DFT results

Compound  Space group  System  Method  Remark  Result
monoclinic HfO2  P21/c  F migration by the interstitial mechanism, path: the lowest for long-range travel within one plane, charge -1  r2SCAN meta-GGA  it may have changed its form; not checked against measurements  hopping barrier for (001) biaxial strain of -2% 1.754 eV; hopping barrier for (001) biaxial strain of +2% 1.227 eV
theta-Al2O3  -  interstitial tungsten diffusion, path: the lowest for long-range travel along one line, charge +2  r2SCAN meta-GGA  a rival form or path lies close; the supercell may bias an open shell's anisotropy; it may have changed its form; not checked against measurements  hopping barrier for (001) biaxial strain of -2% 1.412 eV